Computed values

NaMo3Se3 [P63/m] by r2SCAN+rVV10 (remark: without scattering by electrons) → κ_L along a at room temperature (BTE, r2SCAN) 0.72 W/mK, BTE-calculated b-direction phonon thermal conductivity κ_ph at room temperature in r2SCAN 0.72 W/mK, lattice thermal conductivity along [001] at room temperature obtained by solving the BTE with r2SCAN force constants 9.00 W/mK, lattice contribution to the thermal conductivity at room temperature (directional average, single isotope per element, r2SCAN + BTE) 3.70 W/mK, r2SCAN Boltzmann-transport lattice thermal conductivity κ_l along the best-conducting direction at room temperature 9.00 W/mK
Rh3CuZn4 [I4/mmm] by r²SCAN → electrical resistivity of a square nanowire 8 nm wide at room temperature (r2SCAN, with any SOC correction) 16.8 micro-ohm cm, electron transport relaxation time τ_tr at room temperature (Drude model, r2SCAN, incl. any SOC correction) 32.0 fs, phonon contribution to the resistivity at 77 K from Ziman's formula with the r2SCAN functional and any spin-orbit coupling (SOC) correction 0.89 micro-ohm cm, ω_p (r2SCAN + SOC correction, if any) 5.44 eV, (1/ρ)(dρ/dT) of the phonon-limited resistivity at room temperature in r2SCAN with any SOC correction 0.356 % per K, ratio of the resistivity along the least conductive direction to that along the most conductive 1.40
Bi8Te3 [R-3m] by HSE06+D3 → ΔE_f -0.12 eV per atom
stannite-type Cu2ZnSiTe4, gap: HSE06 by r2SCAN+rVV10 with the gap of HSE06, with independent particles → absorber thickness for OD = 3 at λ = 193 nm 47 nm, n (film, λ = 193 nm) 2.04, film k at 193 nm 2.23
CuMg2AlSe4 [I-4] by HSE06 → calculated E_g (direct) 2.68 eV, calculated density 3.92 g/cc, energy relative to competing phases 12 meV/atom
indium pyrosilicate (In2Si2O7) [C2/m], temperature: 300 by HSE06 → lattice part of the thermal conductivity parallel to c at room temperature (Boltzmann transport theory, HSE06 hybrid DFT) 10.39 W/mK
Ti4GaN2 [Cmcm] by r²SCAN → r2SCAN electron-phonon resistivity at room temperature in the lowest-resistivity direction, including any SOC correction 19.14 micro-ohm cm
diindium pentatelluride (In2Te5) [C2/c] by HSE06+D3 → calculated bandgap 1.21 eV
ordered Cd0.2Zn0.8O [Cmc21] by r²SCAN (remark: without LO-TO splitting) → top zone-centre optical mode 550 cm⁻¹
α-zirconium sulphate by a fit to the RPA's screening (on r2SCAN's bands) → inverse range of the dielectric screening 1.38 Å⁻¹
Pb2(SO4)F2 [C2/c] by r2SCAN+rVV10 → calculated density 7.10 g/cc, energy relative to competing phases -1 meV/atom, crystal binding energy relative to isolated atoms 4.42 eV per atom [experiment: density = 6.96 g/cm³ (grandreefite, single crystal, calculated from X-ray cell)]
Sr2BiTaO6 [C2/m], gap: HSE06, wavelength: 1550, height: 310 by MPB, on r2SCAN with the gap of HSE06 → minimum pitch between two waveguides at 1550 nm 2067 nm